DFT results

[rev-vdW-DF2] N2O adsorbed on bare Ir(111), coverage 0.98 per nm², reacted: split into N2 (on Ir) and O (on Ir), 1 N-O bond opened (remark: the same calculation in r2SCAN+rVV10 missed its lab check; other products may be lower): reactive adsorption energy from the gas (negative if exothermic) = -2.77 eV
[HSE06-D3//r²SCAN+rVV10] SiH2Cl2 over fluorinated c-In2O3(111) (bixbyite, 3.4 F_br per nm²), coverage 0.56 per nm², reacted: split into SiH2Cl (on O) and Cl (on In), 1 Si-Cl bond opened (remark: not checked against measurements; other products may be lower): reactive adsorption energy from the gas (negative if exothermic) = -1.87 eV
[r²SCAN+rVV10] AlMe2(OiPr) adsorbed on bare Mo(110), coverage 0.89 per nm², reacted: split into AlC4H10O (on Mo) and CH3 (on Mo), 1 Al-C bond opened (remark: this method missed its lab check; counts from the monomer, though the vapour can be largely dimers; other products may be lower): reactive adsorption energy from the gas (negative if exothermic) = -3.39 eV
[HSE06-D3//r²SCAN+rVV10] Al(NMe2)3 adsorbed on amorphous SiO2 with 4.1 OH per nm², coverage 0.69 per nm², reacted: AlC6H20N3 (with H2 from the surface, on O) (remark: the same calculation in r2SCAN+rVV10 missed its lab check; one small patch, and a learned potential made the glass; counts from the monomer, though the vapour can be largely dimers; the surface is metastable, as it has a lower form; other products may be lower): reactive adsorption energy from the gas (negative if exothermic) = -3.67 eV
[ωB97M-V//r²SCAN+rVV10] CF2 adsorbed on bare monoclinic HfO2(001), coverage 0.95 per nm², reacted: split into CF (on Hf and O) and F (on Hf), 1 C-F bond opened (remark: not checked against measurements; the surface is metastable, as it has a lower form): reactive adsorption energy from the gas (negative if exothermic) = -4.47 eV
[rev-vdW-DF2] ZnMe2 adsorbed on bare NiAl(110), coverage 1.08 per nm², reacted: split into ZnCH3 (on Al and Ni) and CH3 (on Al and Ni), 1 Zn-C bond opened (remark: the same calculation in r2SCAN+rVV10 missed its lab check; other products may be lower): reactive adsorption energy from the gas (negative if exothermic) = -1.11 eV
[r²SCAN+rVV10] SiH2I2/W(110), clean surface, coverage 0.88 per nm², reacted: split into SiH2 (on W) and 2 × I (on W), 2 I-Si bonds opened (remark: this method missed its lab check; other products may be lower): reactive adsorption energy from the gas (negative if exothermic) = -6.22 eV
[r²SCAN+rVV10] GaCl3 adsorbed on bare cubic TaN(100), distorted, coverage 0.65 per nm², reacted: split into GaCl2 (on Ta) and Cl (on Ta), 1 Ga-Cl bond opened (remark: this method missed its lab check; the thin slab distorts; counts from the monomer, though the vapour can be largely dimers; the surface is metastable, as it has a lower form; other products may be lower): reactive adsorption energy from the gas (negative if exothermic) = -4.52 eV
[RPBE-D3//r²SCAN+rVV10] hexafluoroacetylacetone (enol) adsorbed on hydroxylated monoclinic ZrO2(-111), with 4.5 bridging OH per nm², coverage 0.75 per nm², reacted: split into C5HO2F6 (on Zr) and H (on O), 1 O-H bond opened (remark: not checked against measurements; other products may be lower): reactive adsorption energy from the gas (negative if exothermic) = -1.46 eV
[vdW-DF2] PH3/Ru(0001), clean surface, coverage 0.99 per nm², reacted: split into P (on Ru) and 3 × H (on Ru), 3 P-H bonds opened (remark: the same calculation in r2SCAN+rVV10 missed its lab check; other products may be lower): reactive adsorption energy from the gas (negative if exothermic) = -2.56 eV
[rev-vdW-DF2//r²SCAN+rVV10] SiMe2(NMe2)2 adsorbed on bare α-MoO3(010), coverage 0.77 per nm², reacted: split into SiC5H15N2 (on Mo and O) and CH3O (with O from the surface, unbound), 1 Si-C bond opened (remark: not checked against measurements; other products may be lower): reactive adsorption energy from the gas (negative if exothermic) = -0.89 eV
[HSE06-D3//r²SCAN+rVV10] WCl5 adsorbed on bare α-Al2O3(0001), coverage 0.73 per nm², reacted: split into WCl4 (on Al and O) and Cl (on Al), 1 W-Cl bond opened (remark: not checked against measurements; other products may be lower): reactive adsorption energy from the gas (negative if exothermic) = -3.56 eV
[vdW-DF2] XeF2 adsorbed on bare CoSi2(111), ending in a Si-Co-Si trilayer, coverage 0.91 per nm², reacted: split into Xe (unbound) and 2 × F (on Si), 2 Xe-F bonds opened (remark: not checked against measurements): reactive adsorption energy from the gas (negative if exothermic) = -6.48 eV
[r²SCAN+rVV10] F2 on fluorinated wurtzite ZnO(10-10) with 11.9 F/nm², coverage 0.75 per nm², reacted: split into 2 × F (on Zn), 1 F-F bond opened (remark: not checked against measurements; the surface is metastable, as it has a lower form; other products may be lower): reactive adsorption energy from the gas (negative if exothermic) = -3.61 eV
[r²SCAN+rVV10] CF/C54-TiSi2(001), clean surface, coverage 0.64 per nm², reacted: split into C (on Si and Ti) and F (on Ti), 1 C-F bond opened (remark: not checked against measurements; the thin slab distorts; the surface is metastable, as it has a lower form; other products may be lower): reactive adsorption energy from the gas (negative if exothermic) = -7.78 eV
[r²SCAN+rVV10] iPrOH adsorbed on bare AlN(10-10), coverage 1.08 per nm², reacted: split into C3H7O (on Al) and H (on N), 1 O-H bond opened (remark: not checked against measurements; other products may be lower): reactive adsorption energy from the gas (negative if exothermic) = -3.32 eV
[ωB97M-V//r²SCAN+rVV10] HBr adsorbed on Si(100)-(2×1), with one NH2 and one H on each dimer, and every NH2 on the same side of the row, coverage 0.85 per nm², reacted: split into Br (unbound) and H (on N), 1 Br-H bond opened (remark: not checked against measurements; other products may be lower): reactive adsorption energy from the gas (negative if exothermic) = -1.01 eV
[rev-vdW-DF2] SiH4/Nb(110), clean surface, coverage 0.81 per nm², reacted: split into SiH (on Nb) and 3 × H (on Nb), 3 Si-H bonds opened (remark: the same calculation in r2SCAN+rVV10 missed its lab check): reactive adsorption energy from the gas (negative if exothermic) = -3.54 eV
[rev-vdW-DF2//r²SCAN+rVV10] trisilylamine adsorbed on bare amorphous InGaZnO4, coverage 0.86 per nm², reacted: split into Si3NH8 (on O and Zn) and H (on Ga), 1 Si-H bond opened (remark: not checked against measurements; one small patch, and a learned potential made the glass; other products may be lower): reactive adsorption energy from the gas (negative if exothermic) = -2.56 eV
[RPBE-D3//r²SCAN+rVV10] EtOH adsorbed on hydroxylated bixbyite Y2O3(111), with 3.1 bridging OH per nm², coverage 0.52 per nm², reacted: split into C2H5O (on Y) and H (on O), 1 O-H bond opened (remark: not checked against measurements; other products may be lower): reactive adsorption energy from the gas (negative if exothermic) = -1.28 eV
[RPBE-D3//r²SCAN+rVV10] HF/SrO-terminated tetragonal SrTiO3(001) (clean), coverage 0.83 per nm², reacted: split into F (on Sr) and H (on O), 1 F-H bond opened (remark: not checked against measurements; the real surface's reconstruction is left out): reactive adsorption energy from the gas (negative if exothermic) = -2.20 eV
[r²SCAN+rVV10] InEt3 adsorbed on bare Cu(111), coverage 0.67 per nm², reacted: split into InC4H10 (on Cu) and C2H5 (on Cu), 1 In-C bond opened (remark: this method missed its lab check; other products may be lower): reactive adsorption energy from the gas (negative if exothermic) = -2.08 eV
[ωB97M-V//r²SCAN+rVV10] CF3COOH adsorbed on amorphous Si3N4 with 4.3 NH2 and 4.3 NH per nm², coverage 0.86 per nm², reacted: split into C2O2F3 (on Si) and H (on N), 1 O-H bond opened (remark: not checked against measurements; one small patch, and a learned potential made the glass; the surface is metastable, as it has a lower form; other products may be lower): reactive adsorption energy from the gas (negative if exothermic) = -2.55 eV
[rev-vdW-DF2] In(CH3)3/Pd(111) (clean surface), coverage 0.95 per nm², reacted: split into InCH3 (on Pd) and 2 × CH3 (on Pd), 2 In-C bonds opened (remark: the same calculation in r2SCAN+rVV10 missed its lab check): reactive adsorption energy from the gas (negative if exothermic) = -3.12 eV
[vdW-DF2] Ta(NMe2)5 adsorbed on TiN(111), with a full layer of O in the places of the next N, and H on one O in three, coverage 0.62 per nm², reacted: TaC10H31N5 (with H from the surface, unbound) (remark: not checked against measurements; an idealized termination; other products may be lower): reactive adsorption energy from the gas (negative if exothermic) = -1.25 eV
[RPBE-D3//r²SCAN+rVV10] trimethylindium adsorbed on clean GaN(10-10), coverage 1.01 per nm², reacted: split into InCH3 (on Ga and N), CH3 (on N) and CH3 (on Ga), 2 In-C bonds opened (remark: not checked against measurements; other products may be lower): reactive adsorption energy from the gas (negative if exothermic) = -3.17 eV
[HSE06-D3//r²SCAN+rVV10] RuO4 on amorphous Si2N2O with 1.7 NH2/nm², 3.4 OH/nm² and 3.4 NH/nm², coverage 0.85 per nm², reacted: RuNO4H2 (with NH2 from the surface, on Si) (remark: not checked against measurements; one small patch, and a learned potential made the glass; the surface is metastable, as it has a lower form; other products may be lower): reactive adsorption energy from the gas (negative if exothermic) = -0.95 eV
[ωB97M-V//r²SCAN+rVV10] InMe3 adsorbed on Ge(100)-(2×1), with one OH and one H on each dimer, and every OH on the same side of the row, coverage 0.78 per nm², reacted: split into InC2H6 (on O) and CH3 (on Ge), 1 In-C bond opened (remark: not checked against measurements; other products may be lower): reactive adsorption energy from the gas (negative if exothermic) = -1.57 eV
[r²SCAN+rVV10] MgCp2 adsorbed on Si0.5Ge0.5(100)-(2×1), with one Cl on each dimer atom, coverage 0.82 per nm², reacted: MgC10H10Cl (with Cl from the surface, on Cl and Si), 3 Mg-C and 1 C-H bonds opened and 1 C-H bond formed (remark: not checked against measurements; one random arrangement of the alloy; other products may be lower): reactive adsorption energy from the gas (negative if exothermic) = -0.60 eV
[rev-vdW-DF2//r²SCAN+rVV10] SiH2(NHtBu)2 adsorbed on fluorinated β-Ga2O3(010), with 2.9 terminal F and 8.7 bridging F per nm², coverage 0.49 per nm², reacted: split into SiC8H21N2F (with F from the surface, on Ga) and H (on Ga), 1 Si-H bond opened (remark: not checked against measurements; the surface is metastable, as it has a lower form; other products may be lower): reactive adsorption energy from the gas (negative if exothermic) = -2.89 eV
[rev-vdW-DF2] GaMe3 adsorbed on bare Ta(110), coverage 0.81 per nm², reacted: split into GaCH3 (on Ta) and 2 × CH3 (on Ta), 2 Ga-C bonds opened (remark: the same calculation in r2SCAN+rVV10 missed its lab check; other products may be lower): reactive adsorption energy from the gas (negative if exothermic) = -3.41 eV
[r²SCAN+rVV10] SiCl4 on the clean (001) surface of tetragonal β-Mo2N-type W2N, coverage 0.68 per nm², reacted: split into Si (on W) and 4 × Cl (on W), 4 Si-Cl bonds opened (remark: this method missed its lab check; the surface is metastable, as it has a lower form; other products may be lower): reactive adsorption energy from the gas (negative if exothermic) = -6.57 eV